Li on Ga's site next to Sn on Ga's site in beta-Ga2O3 in C2/m (charge 0, spin 1/2, on the Ga site with 6 O at a mean 2.00 Å and the Ga site with 6 O at a mean 2.00 Å, about C1 symmetry, nucleus: Ga with 4 O at 1.80 to 1.88 Å, 3.31 Å from the atom with the most spin) was studied in DD-PBE0 on HSE06 geometries, where its quadrupole coupling eQVzz/h of ⁶⁹Ga equals 19.9 MHz and its net spin on the atom (in its Voronoi cell) equals -0.002 electrons.
Within HSE06, the Fe(Ga)–Li(Ga) complex in wurtzite GaN (charge -1, spin 3, about Cs symmetry, nucleus: Ga with 4 N at 1.93 to 1.95 Å, 3.19 Å from the atom with the most spin, mean of 2 alike) (remark: a state with opposed spins is lower; not HSE06's ground state) is found to have a quadrupole coupling eQVzz/h of ⁶⁹Ga of 13.6 MHz, a field-gradient asymmetry η of 0.18, a net spin on the atom (in its Voronoi cell) of 0.002 electrons, a net s spin on the atom (in its PAW sphere) of -0.004 electrons, a net p spin on the atom (in its PAW sphere) of -0.006 electrons and a net d spin on the atom (in its PAW sphere) of 0.012 electrons.